Simulation summary

crystal	system	theory	remark	Eth (thermochemical, 0 K) [eV]
gas-phase DI channel e⁻ + C2F3Cl → 2e⁻ + CF2CCl⁺ + F	parent molecule: chlorotrifluoroethylene	PBE0-D3(BJ)//ωB97X-D3(BJ)	a ground state's spin is unsure	14.41